According to VASP (PBEsol), MoS2, doped with 10^19.4 cm⁻³ Nb, grown at 1100 °C with anion share 0.7 (remark: an upper limit) has a log10 of the compensating charge concentration in cm⁻³ of 12. At the r²SCAN+rVV10 level, LuInI4 (C2/m) shows a ΔE$_{f}$ of -1.15 eV per atom. According to VASP (PBEsol), the carbon-decorated Σ5(210) boundary of tantalum has a grain boundary energy (GBE) of 0.880 J m-2, a segregation energy of the least favorably bound solute of -1.03 eV and a GB expansion δz of 0.466 angstrom. According to r²SCAN+rVV10, La$_{3}$SbSe$_{3}$ (#9) has a net spin moment of 0.00 Bohr magnetons per atom.